First-principles data

## Ga3AlO6 [R-3], neutral Ga vacancy, site 6c at 0 0 0.18, Ga-rich
r²SCAN results
formation energy without structural relaxation: 10.92 eV
ΔM_tot: 3 μ_B

## Ba₃FeN₃ [#176], neutral barium vacancy, Ba-rich
r²SCAN results
formation energy without structural relaxation: 3.27 eV
ΔM_tot: 1.9 μ_B

## Nb4N5 [I4/m], neutral N vacancy, site 8h at 0.19 0.59 0, N-rich
r²SCAN results
formation energy without structural relaxation: 2.76 eV
ΔM_tot: 0.0 μ_B

## SbSiSe₃ [#148], neutral antimony vacancy, Sb-rich
r2SCAN+rVV10 results
formation energy without structural relaxation: 1.83 eV

## SrAgTeF [#129], neutral fluorine vacancy, F-rich
r²SCAN results
formation energy without structural relaxation: 6.68 eV
ΔM_tot: 1 μ_B

## CaIrSn₂ [#63], neutral iridium vacancy, Ir-rich
r²SCAN results
formation energy without structural relaxation: 1.86 eV
ΔM_tot: 0.0 μ_B

## CuHg₂AlS₄ [#82], neutral mercury vacancy, site 2c at 0 0.5 0.25, Hg-rich
r²SCAN results
formation energy without structural relaxation: 1.78 eV

## MgHgSe₂ [#156], neutral magnesium vacancy, Mg-rich
r2SCAN+rVV10 results
formation energy without structural relaxation: 5.30 eV
ΔM_tot: 0.0 μ_B

## Hf₅Al₃N [#193], neutral aluminum vacancy, Al-rich
r²SCAN results
formation energy without structural relaxation: 3.05 eV

## C₂H₆BaN₈O₄ [#15], neutral barium vacancy, Ba-rich
r2SCAN+rVV10 results
formation energy without structural relaxation: 12.22 eV
ΔM_tot: 2 μ_B

## 1T-TiTe₂ [#164], neutral titanium vacancy, Ti-rich
r2SCAN+rVV10 results
formation energy without structural relaxation: 4.13 eV
ΔM_tot: 0.0 μ_B

## Y₃Ge₄ [#63], neutral germanium vacancy, site 4a at 0 0 0, Ge-rich
r²SCAN results
formation energy without structural relaxation: 1.20 eV

## face-centered cubic Ir, neutral monovacancy, Ir-rich
r²SCAN results
formation energy without structural relaxation: 1.80 eV
ΔM_tot: 0.0 μ_B

## CuAl2Si2O7F2 [Pnma], neutral Cu vacancy, Cu-rich
r²SCAN results
formation energy without structural relaxation: 5.68 eV
ΔM_tot: 1.1 μ_B

## HfMn₆Sn₆ [#191], neutral hafnium vacancy, Hf-rich
r²SCAN results
formation energy without structural relaxation: 2.04 eV
ΔM_tot: 0.0 μ_B

## SrNiGe [Pnma], neutral Ni vacancy, Ni-rich
r²SCAN results
formation energy without structural relaxation: 1.21 eV
ΔM_tot: 0.0 μ_B

## cubic CuIr₂S₄, neutral copper vacancy, Cu-rich
r²SCAN results
formation energy without structural relaxation: 1.56 eV
ΔM_tot: 0.0 μ_B

## Zn2SeS [R3m], neutral Se vacancy, Se-rich
r²SCAN results
formation energy without structural relaxation: 4.50 eV
ΔM_tot: 0.0 μ_B

## Sc3Mn2Ga9 [Immm], neutral Ga vacancy, site 8l at 0 0.29 0.14, Ga-rich
r²SCAN results
formation energy without structural relaxation: 1.52 eV
ΔM_tot: 0.2 μ_B

## Ag₄P₂S₇ [#15], neutral silver vacancy, site 8f at 0.04 0.22 0.05, Ag-rich
r²SCAN results
formation energy without structural relaxation: 1.07 eV
ΔM_tot: 1 μ_B

## In4SbAs3 [P-43m], neutral As vacancy, As-rich
r2SCAN+rVV10 results
formation energy without structural relaxation: 3.27 eV

## TaMnGe [#189], neutral manganese vacancy, Mn-rich
r²SCAN results
formation energy without structural relaxation: 1.60 eV
ΔM_tot: 3.3 μ_B

## CaH₂P₂O₇ [#15], neutral oxygen vacancy, site 8f at 0.19 0.17 0.17, O-rich
r²SCAN results
formation energy without structural relaxation: 6.30 eV
ΔM_tot: 0.0 μ_B

## GaAl₃P₄ [#215], neutral phosphorus vacancy, P-rich
r²SCAN results
formation energy without structural relaxation: 4.76 eV
ΔM_tot: 1 μ_B